Simulation summary

Q: What does HSE give for RbZnAuS2 in #67?
A: The ΔE_f is -0.87 eV per atom.

Q: What does GGA-PBEsol give for TiO2 in #62?
A: The ΔE_f is -3.09 eV per atom.
As measured, TiO2 (rutile, P42/mnm) has a formation enthalpy of -944 kJ/mol, or -3.261 eV/atom (298 K).

Q: What does vdW-DF-cx give for SrAu2Zn in #166 (remark: doubtful: it includes the strain energy of another functional's geometry)?
A: The ΔE_f is -0.53 eV per atom.

Q: What does r²SCAN give for Ca4CdAs in #123?
A: The ΔE_f is -0.63 eV per atom.